Simulation summary

Calculations on Pd4NiPt5 (P4/mmm) with PET-OMat-S (machine-learned potential) yield a compression modulus of 205 GPa. Calculations on Sn3P4 (P-43m) (using the Ge3P4 cell parameters) with r²SCAN yield a compression modulus of 91 GPa. With r²SCAN, we obtain for PbCdMg3SeTe4 (Cm) a compression modulus of 36 GPa. With PET-OMat-S (machine-learned potential), we obtain for NbZr2CrN4 (I-4m2) a compression modulus of 264 GPa. With PET-OMAD-S (machine-learned potential), we obtain for MoZr3C4 (I4/mmm) a compression modulus of 239 GPa. With SevenNet-l3i5 (machine-learned potential), we obtain for CoRuNb (P6_3/mmc) a compression modulus of 226 GPa. Calculations on V2NiCoSb4 (P-31m) with PET-OMat-S (machine-learned potential) yield a compression modulus of 119 GPa. With PET-MAD-S 1.6 (machine-learned potential), we obtain for LuCaLiF6 (P3) a compression modulus of 87 GPa. With GGA-PBEsol, we obtain for Pt6MnMg5 (Immm) (remark: not the ground state) a compression modulus of 145 GPa. With GGA-PBEsol, we obtain for PbZr4C2Se (P-6m2) a compression modulus of 141 GPa. Calculations on Tl2PdIr2FeTi2 (P-4m2) with PET-OMat-S (machine-learned potential) yield a compression modulus of 165 GPa. With MACE-MPA-0 (machine-learned potential), we obtain for SnSi3 (P-4m2) a compression modulus of 74 GPa. With rev-vdW-DF2, we obtain for MnS2 (P6_3mc) a compression modulus of 31 GPa. In experiments on MnS2 (hauerite, Pa-3), the bulk modulus is 76 GPa (static compression). With GGA-PBEsol, we obtain for Mg6Si2NF (Fm-3m) a compression modulus of 72 GPa. Calculations on MgK4AsP (R3m) with PET-OMat-S (machine-learned potential) yield a compression modulus of 15 GPa. With GGA-PBEsol, we obtain for CsPH (P1) a compression modulus of 10 GPa. Calculations on Nb3Pd (Pm-3n) with SevenNet-0 (machine-learned potential) yield a compression modulus of 194 GPa. With PET-MAD-S 1.6 (machine-learned potential), we obtain for Al2Hf5N3 (R-3m) a compression modulus of 160 GPa. Calculations on FePtNi (Amm2) with SevenNet-l3i5 (machine-learned potential) (remark: doubtful: it relaxed to a cell whose proportions differ from the given one's by over 8%) yield a compression modulus of 138 GPa. With GGA-PBEsol, we obtain for Al5CoRh4 (P4/mmm) a compression modulus of 208 GPa. Calculations on RuF2Cl2 (Cmmm) with r²SCAN+rVV10 (remark: not the ground state) yield a compression modulus of 27 GPa. With GGA-PBEsol, we obtain for KGdSe2 (R-3m) (using the GdTlSe2 cell parameters) a compression modulus of 41 GPa. With r²SCAN, we obtain for Nb3Mo2Cu (P4/mmm) a compression modulus of 201 GPa. With PET-OMAD-S (machine-learned potential), we obtain for Mo15Ta (Pm-3m) a compression modulus of 254 GPa. With r²SCAN, we obtain for AgCs2Cl (Cmcm) a compression modulus of 11 GPa. With rVV10, we obtain for C2HgN2Se2 (P2_1/c) a compression modulus of 17 GPa. Calculations on Si with GGA-PBEsol yield a compression modulus of 94 GPa. Measurements on it find a bulk modulus of 98.8 GPa (isothermal). With PET-OMAD-S (machine-learned potential), we obtain for AgLi8 (I4/mmm) a compression modulus of 18 GPa. Calculations on AlKTe2 (P4_2/m) with r²SCAN yield a compression modulus of 6 GPa. With MACE-MPA-0 (machine-learned potential), we obtain for NiCo2Ti3Si3 (P3m1) a compression modulus of 144 GPa. With PET-OMat-S (machine-learned potential), we obtain for AgY3O (P4/mbm) a compression modulus of 77 GPa. With HSE, we obtain for Co2AgSb4 (R-3m) a compression modulus of 96 GPa.